Simulation summary

We ran HSE03 on a 2D slab of molybdenum diselenide (+1% uniaxial strain along a shortest lattice vector) and found that its calculated band gap is 1.70 eV.